{"formula": "Ta2FePtSn2", "sg": "I-42d, #122", "case": "Ta vacancy defect", "xc": "r2SCAN with HSE06 band edges", "transition level above valence band (0/-2) [eV]": 0.38, "transition level below conduction band (0/-2) [eV]": 1.02, "transition level above valence band (-2/-3) [eV]": 0.40, "transition level below conduction band (-2/-3) [eV]": 1.00}
{"formula": "BaAg2MgV2O8", "sg": "P-3, #147", "case": "Al-for-Mg substitution", "xc": "DD-RSH-CAM", "transition level above valence band (+1/0) [eV]": 3.40, "transition level below conduction band (+1/0) [eV]": 2.40}
{"formula": "ordered Mg0.5Hg0.25Zn0.25Se", "sg": "I-42m, #121", "case": "Se vacancy defect", "xc": "HSE06 hybrid DFT", "remark": "further charges may be stable", "transition level above valence band (+2/0) [eV]": 1.14, "transition level below conduction band (+2/0) [eV]": 0.99}
{"formula": "CdInSbTe", "sg": "R3m, #160", "case": "Li-for-Cd substitution", "xc": "r2SCAN+rVV10 with HSE06 band edges", "transition level above valence band (0/-1) [eV]": 0.03, "transition level below conduction band (0/-1) [eV]": 0.78}
{"formula": "4H-SiC", "case": "Si vacancy defect adjacent to a Sc-for-Si substitution", "xc": "HSE06 hybrid DFT", "remark": "Sc_Si–v_Si(-3) can rearrange into a lower defect; Sc_Si–v_Si(-4) may not be converged; Sc_Si–v_Si can rearrange into a lower defect", "transition level above valence band (-3/-4) [eV]": 2.96, "transition level below conduction band (-3/-4) [eV]": 0.18}
{"formula": "ordered BeSiAs1.5P0.5", "sg": "C2, #5", "case": "Nb-for-Si substitution", "xc": "HSE06 hybrid DFT", "transition level above valence band (+1/0) [eV]": 0.33, "transition level below conduction band (+1/0) [eV]": 1.27, "transition level above valence band (0/-1) [eV]": 1.20, "transition level below conduction band (0/-1) [eV]": 0.41}
{"formula": "Zr3N4", "sg": "Pnma", "case": "interstitial N", "xc": "r2SCAN with HSE06 band edges", "remark": "further charges may be stable", "transition level above valence band (+3/+2) [eV]": 0.49, "transition level below conduction band (+3/+2) [eV]": 1.49, "transition level above valence band (+2/+1) [eV]": 0.51, "transition level below conduction band (+2/+1) [eV]": 1.47, "transition level above valence band (+1/-1) [eV]": 1.06, "transition level below conduction band (+1/-1) [eV]": 0.93}
{"formula": "Na3SiSe4", "sg": "P21/c, #14", "case": "H interstitial", "xc": "r2SCAN+rVV10 with HSE06 band edges", "transition level above valence band (0/-1) [eV]": 1.12, "transition level below conduction band (0/-1) [eV]": 1.61}
{"formula": "defect chalcopyrite ZnAl2Te4", "case": "Al vacancy defect, at (0, 0, 0.5) on the 2b Wyckoff position", "xc": "r2SCAN+rVV10 with HSE06 band edges", "remark": "further charges may be stable", "transition level above valence band (+3/+2) [eV]": 0.20, "transition level below conduction band (+3/+2) [eV]": 2.24, "transition level above valence band (+2/+1) [eV]": 0.35, "transition level below conduction band (+2/+1) [eV]": 2.09, "transition level above valence band (+1/-1) [eV]": 0.37, "transition level below conduction band (+1/-1) [eV]": 2.08}
{"formula": "Hf3ZrS8", "sg": "R-3m", "case": "Al on Zr's site", "xc": "DD-RSH-CAM", "transition level above valence band (+1/-1) [eV]": 0.49, "transition level below conduction band (+1/-1) [eV]": 1.45}
{"formula": "ordered ZnSnAs1.5P0.5", "sg": "C2, #5", "case": "P vacancy defect", "xc": "r2SCAN+rVV10 with HSE06 band edges", "remark": "further charges may be stable", "transition level above valence band (0/-1) [eV]": 0.57, "transition level below conduction band (0/-1) [eV]": 0.40}
{"formula": "MgNH", "sg": "P6/m", "case": "O on N's site, site 6j at 0.14 0.63 0", "xc": "r2SCAN with HSE06 band edges", "transition level above valence band (+1/-1) [eV]": 2.85, "transition level below conduction band (+1/-1) [eV]": 0.66}
{"formula": "cubic Y2O3", "sg": "Ia-3", "case": "Al on Y's site next to Si on Y's site", "xc": "PBE0", "remark": "the host may rearrange around Al_Y–Si_Y(+3)", "transition level above valence band (+3/+2) [eV]": 0.92}
{"formula": "C20H44Li2N4", "sg": "P-1, #2", "case": "O-for-N substitution, 2i position, fractional coordinates 0.11, 0.59, 0.21", "xc": "r2SCAN+rVV10 with HSE06 band edges", "transition level above valence band (+1/0) [eV]": 1.37, "transition level below conduction band (+1/0) [eV]": 2.97, "transition level above valence band (0/-1) [eV]": 2.76, "transition level below conduction band (0/-1) [eV]": 1.57}
{"formula": "InBr3", "sg": "R-3, #148", "case": "native In interstitial", "xc": "HSE06 hybrid DFT", "remark": "further charges may be stable", "transition level above valence band (+3/+1) [eV]": 1.77, "transition level below conduction band (+3/+1) [eV]": 2.03, "transition level above valence band (+1/-1) [eV]": 3.24, "transition level below conduction band (+1/-1) [eV]": 0.56}
{"formula": "Sr4Hf3SnO12", "sg": "P-1, #2", "case": "Sr vacancy defect, 2i position, fractional coordinates 0.5, 0.03, 0.25", "xc": "HSE06 hybrid DFT", "transition level above valence band (+3/+2) [eV]": 0.09, "transition level below conduction band (+3/+2) [eV]": 5.84, "transition level above valence band (-1/-2) [eV]": 0.87, "transition level below conduction band (-1/-2) [eV]": 5.06}
{"formula": "AlV3O9", "sg": "C2/c, #15", "case": "native O interstitial", "xc": "HSE06 hybrid DFT", "transition level above valence band (+2/+1) [eV]": 0.19, "transition level below conduction band (+2/+1) [eV]": 3.71, "transition level above valence band (+1/0) [eV]": 1.90, "transition level below conduction band (+1/0) [eV]": 2.00, "transition level above valence band (0/-2) [eV]": 2.38, "transition level below conduction band (0/-2) [eV]": 1.52}
{"formula": "beta-Si3N4", "sg": "P63/m", "case": "C on N's site next to C on Si's site", "xc": "PBE0", "transition level above valence band (+3/+2) [eV]": 0.39, "transition level above valence band (+2/+1) [eV]": 0.62, "transition level above valence band (+1/0) [eV]": 1.25, "transition level above valence band (0/-1) [eV]": 2.62, "transition level above valence band (-1/-3) [eV]": 5.10}
{"formula": "CaTe3O8", "sg": "C2/c, #15", "case": "H interstitial", "xc": "r2SCAN with HSE06 band edges", "remark": "further charges may be stable", "transition level above valence band (+1/-1) [eV]": 2.65, "transition level below conduction band (+1/-1) [eV]": 1.05}
{"formula": "BaSi7N10", "sg": "Pc, #7", "case": "native Si interstitial", "xc": "HSE06 hybrid DFT", "transition level above valence band (+2/+1) [eV]": 2.72, "transition level below conduction band (+2/+1) [eV]": 2.55, "transition level above valence band (+1/0) [eV]": 3.36, "transition level below conduction band (+1/0) [eV]": 1.91, "transition level above valence band (0/-2) [eV]": 4.15, "transition level below conduction band (0/-2) [eV]": 1.13}
{"formula": "Ag10Si3S11", "sg": "P-1, #2", "case": "P-for-Si substitution, 2i position, fractional coordinates 0.48, 0.21, 0.46", "xc": "r2SCAN with HSE06 band edges", "remark": "further charges may be stable", "transition level above valence band (+1/-1) [eV]": 1.36, "transition level below conduction band (+1/-1) [eV]": 0.65}
{"formula": "chalcopyrite MgSiP2", "sg": "I-42d", "case": "P vacancy", "xc": "r2SCAN with HSE06 band edges", "transition level above valence band (0/-1) [eV]": 1.55, "transition level below conduction band (0/-1) [eV]": 0.45}
{"formula": "α-PbO2-type SnO2", "sg": "Pbcn", "case": "Co on Sn's site", "xc": "r2SCAN with HSE06 band edges", "remark": "further charges may be stable", "transition level above valence band (+2/+1) [eV]": 0.78, "transition level below conduction band (+2/+1) [eV]": 2.36, "transition level above valence band (+1/0) [eV]": 1.28, "transition level below conduction band (+1/0) [eV]": 1.85, "transition level above valence band (0/-1) [eV]": 2.24, "transition level below conduction band (0/-1) [eV]": 0.89}
{"formula": "AgCuCdSnSe4", "sg": "I-4, #82", "case": "Ag vacancy defect", "xc": "r2SCAN+rVV10 with HSE06 band edges", "transition level above valence band (0/-1) [eV]": 0.03, "transition level below conduction band (0/-1) [eV]": 0.58}
{"formula": "Cd3BeSe4", "sg": "P-43m", "case": "V on Cd's site", "xc": "r2SCAN+rVV10 with HSE06 band edges", "transition level above valence band (+2/+1) [eV]": 0.08, "transition level below conduction band (+2/+1) [eV]": 2.04, "transition level above valence band (+1/0) [eV]": 1.38, "transition level below conduction band (+1/0) [eV]": 0.74}
{"formula": "ordered Mg0.25Hg0.5Cd0.25Te", "sg": "I-42m, #121", "case": "Li-for-Mg substitution", "xc": "r2SCAN+rVV10 with HSE06 band edges", "transition level above valence band (0/-1) [eV]": 0.03, "transition level below conduction band (0/-1) [eV]": 1.08}
{"formula": "Si2N2O", "sg": "Cmc21, #36", "case": "antisite O on the N sublattice adjacent to a B-for-Si substitution", "xc": "HSE06 hybrid DFT", "transition level above valence band (+1/0) [eV]": 0.02, "transition level below conduction band (+1/0) [eV]": 6.58, "transition level above valence band (0/-2) [eV]": 5.72, "transition level below conduction band (0/-2) [eV]": 0.89}
{"formula": "Sc2(SeO3)3", "sg": "P63/m", "case": "O vacancy, site 12i at 0.17 0.75 0.58", "xc": "r2SCAN with HSE06 band edges", "remark": "further charges may be stable", "transition level above valence band (+2/+1) [eV]": 1.61, "transition level below conduction band (+2/+1) [eV]": 4.10, "transition level above valence band (+1/0) [eV]": 2.34, "transition level below conduction band (+1/0) [eV]": 3.37}
{"formula": "monoclinic ZrO2", "sg": "P21/c", "case": "Ga on Zr's site next to Sr on Zr's site", "xc": "r2SCAN meta-GGA", "remark": "the host may rearrange around Ga_Zr–Sr_Zr(-1)", "transition level above valence band (-1/-3) [eV]": 1.16}
{"formula": "AlN", "case": "N vacancy defect adjacent to a Be-for-Al substitution", "xc": "HSE06 hybrid DFT", "transition level above valence band (+2/+1) [eV]": 1.59, "transition level below conduction band (+2/+1) [eV]": 4.01, "transition level above valence band (+1/0) [eV]": 1.74, "transition level below conduction band (+1/0) [eV]": 3.85, "transition level above valence band (0/-1) [eV]": 5.09, "transition level below conduction band (0/-1) [eV]": 0.51}
{"formula": "RbYS2", "sg": "R-3m, #166", "case": "native S interstitial", "xc": "HSE06 hybrid DFT", "transition level above valence band (+2/0) [eV]": 0.47, "transition level below conduction band (+2/0) [eV]": 2.79, "transition level above valence band (0/-2) [eV]": 3.13, "transition level below conduction band (0/-2) [eV]": 0.14}
{"formula": "monoclinic HfO2", "sg": "P21/c", "case": "Sc on Hf's site next to Ta on Hf's site", "xc": "r2SCAN meta-GGA", "transition level above valence band (0/-1) [eV]": 4.09, "transition level above valence band (-1/-2) [eV]": 4.54}